- Hf3TiP4 (#156): PET-OMAD-S (machine-learned potential) polycrystalline shear modulus in the Voigt-Reuss-Hill approximation 80.75 GPa, VRH Young's modulus 204.6 GPa, elastic constant C11 209.1 GPa, elastic constant C12 96.65 GPa, elastic constant C13 117.2 GPa, elastic constant C33 243.7 GPa
- Au2CdGeS3Se (#8): BLYP hole effective mass (harmonic mean over directions) 0.444 m0